amorphous InGaZnO₄ with a low mass density of 4.75 g cm⁻³, O atom (bonded to 1 In, 1 Ga and 1 Zn at 1.81 to 2.09 Å), defect-free, quenched sample 4 / r²SCAN (remark: such values missed their lab check; a learned potential made the glass) / ¹⁷O NMR quadrupolar coupling parameter C_Q: 3.83 MHz / ηQ: 0.72
amorphous GaZnO_x (Ga/Zn = 1/1), O atom (neighbours Ga at 1.77 Å (which has 3 O), Ga at 1.80 Å (4 O); 2.88 Å from the defect) at an O vacancy holding two H (charge 0; as two H on metals; the missing O was bonded to 2 Ga and 2 Zn; nearest metals Ga at 1.9 Å, Zn at 2.3 Å, Zn at 2.7 Å, Zn at 3.0 Å and Ga at 3.0 Å) / LAK on r²SCAN geometries (remark: such values missed their lab check; a learned potential made the glass) / ¹⁷O NMR quadrupolar coupling parameter C_Q: -4.77 MHz / ηQ: 0.73
amorphous In-Ga oxide (In:Ga = 1:1), O atom (bonded to 4 In; 2.96 Å from the defect) at interstitial H (charge +1; as a hydroxyl; nearest metals In at 2.7 Å, In at 2.7 Å, In at 2.9 Å, Ga at 2.9 Å and In at 3.0 Å) / r²SCAN (remark: such values missed their lab check; a learned potential made the glass) / ¹⁷O NMR quadrupolar coupling parameter C_Q: 1.38 MHz / ηQ: 0.16
glassy Ga₂O₃, O atom (bonded to 4 Ga; to 3 Ga without the defect; 2.97 Å from the defect) at interstitial H (charge -1; as a hydroxyl; nearest metals Ga at 2.6 Å, Ga at 2.6 Å, Ga at 2.8 Å, Ga at 2.9 Å and Ga at 3.1 Å) / r²SCAN (remark: such values missed their lab check; a learned potential made the glass; metals trap two of the electrons, and in HSE06 such forms are almost never as stable as charge +1; includes a lasting rearrangement of the glass) / ¹⁷O NMR quadrupolar coupling parameter C_Q: 2.82 MHz / ηQ: 0.50
amorphous multicomponent oxide with In, Ga and Zn cations in a mole ratio of 1:1:2, O atom (bonded to 2 In and 1 Zn; 3.61 Å from the defect) at an O vacancy (charge +2; the missing O was bonded to 1 Ga and 2 Zn; nearest metals Zn at 1.9 Å, Zn at 2.1 Å, Ga at 2.6 Å, Ga at 3.1 Å and Zn at 3.2 Å) / LAK on r²SCAN geometries (remark: such values missed their lab check; a learned potential made the glass) / ¹⁷O NMR quadrupolar coupling parameter C_Q: 4.75 MHz
amorphous multicomponent oxide with In, Ga and Zn cations in a mole ratio of 3:1:2, O atom (bonded to 3 In; to 3 In and 1 Zn without the defect; 2.46 Å from the defect) at an O vacancy holding one H (charge -1; as H on metal; the missing O was bonded to 2 In and 1 Ga; nearest metals Ga at 1.8 Å, In at 2.2 Å, In at 2.4 Å, Ga at 3.4 Å and Zn at 3.5 Å) / HSE06 on r²SCAN geometries (remark: such values missed their lab check; a learned potential made the glass; it may ionize in a larger cell; metals trap two of the electrons, and in HSE06 such forms are almost never as stable as charge +1) / ¹⁷O NMR quadrupolar coupling parameter C_Q: 4.12 MHz
amorphous multicomponent oxide with In, Ga and Zn cations in a mole ratio of 5:1:6, O atom (bonded to 1 In and 3 Zn; 3.02 Å from the defect) at an O vacancy holding one H (charge -1; as H on metal; the missing O was bonded to 4 In; nearest metals In at 1.7 Å, In at 2.2 Å, In at 2.3 Å, In at 2.6 Å and In at 3.7 Å) / HSE06 on r²SCAN geometries (remark: such values missed their lab check; a learned potential made the glass; it may ionize in a larger cell; metals trap two of the electrons, and in HSE06 such forms are almost never as stable as charge +1; the sign means little, as η is near 1) / ¹⁷O NMR quadrupolar coupling parameter C_Q: 1.44 MHz
amorphous multicomponent oxide with In, Ga and Zn cations in a mole ratio of 1:1:4, O atom (bonded to 1 In, 1 Ga and 2 Zn; 3.20 Å from the defect) at an O vacancy (charge +2; the missing O was bonded to 1 In and 3 Zn; nearest metals Zn at 2.0 Å, Zn at 2.3 Å, In at 2.4 Å, Zn at 2.6 Å and Zn at 3.3 Å) / HSE06 on r²SCAN geometries (remark: such values missed their lab check; a learned potential made the glass) / ¹⁷O NMR quadrupolar coupling parameter C_Q: 4.63 MHz